| Compound | Symmetry | Case | Method | Result |
|---|---|---|---|---|
| Si | - | Ga_Si–Au_Si pair | DFT (r2SCAN) | binding energy of the complex (Au_Si^{+} + Ga_Si^{-} -> (Au_Si-Ga_Si)^{0}, > 0 is attractive) 0.88 eV; binding energy of the complex (Au_Si^{0} + Ga_Si^{-} -> (Au_Si-Ga_Si)^{-}, > 0 is attractive) 0.45 eV; binding energy of the complex (Au_Si^{-} + Ga_Si^{-} -> (Au_Si-Ga_Si)^{2-}, > 0 is attractive) 0.07 eV |
| quartz (O2Si) | P3_221 | C_Si–As_Si pair | hybrid DFT (HSE06) | binding energy of the complex (As_Si^{+} + C_Si^{0} -> (As_Si-C_Si)^{+}, > 0 is attractive) 0.40 eV |
| GaN | - | Mg_Ga–Mg_Ga pair | hybrid DFT (HSE06) | binding energy of the complex (E_F at the VBM, > 0 is attractive) 0.12 eV; binding energy of the complex (E_F at midgap, > 0 is attractive) -0.51 eV; binding energy of the complex (E_F at the CBM, > 0 is attractive) -0.51 eV; binding energy of the complex (neutral defects, > 0 is attractive) 0.12 eV |
| alpha-Al2O3 | R-3c | Zr_Al–Zr_Al pair | hybrid DFT (HSE06) | binding energy of the complex (Zr_Al^{+} + Zr_Al^{+} -> (Zr_Al-Zr_Al)^{2+}, > 0 is attractive) -0.31 eV; binding energy of the complex (Zr_Al^{0} + Zr_Al^{+} -> (Zr_Al-Zr_Al)^{+}, > 0 is attractive) 0.91 eV; binding energy of the complex (Zr_Al^{0} + Zr_Al^{0} -> (Zr_Al-Zr_Al)^{0}, > 0 is attractive) 1.50 eV; binding energy of the complex (Zr_Al^{-} + Zr_Al^{0} -> (Zr_Al-Zr_Al)^{-}, > 0 is attractive) 2.29 eV; binding energy of the complex (Zr_Al^{-} + Zr_Al^{-} -> (Zr_Al-Zr_Al)^{2-}, > 0 is attractive) 1.93 eV |